First-principles data

formula  system  method  remark  energy relative to the bulk rutile (P42/mnm) phase and free HF and H2O at 0 K [meV per cation]  E_bulk(parent crystal) − E_bulk(rutile, P42/mnm) [meV per cation]
free-standing (101)-oriented anatase TiO2 film (I41/amd, 4 cation layers thick)  2×1 cell, with 1 × (O replaced by 2 F) on each face per 39 Å² cell  one-shot HSE06 on r2SCAN+rVV10 orbitals and geometries  not checked against measurements; these methods wrongly put other TiO2 phases below rutile  -82.5  -90.5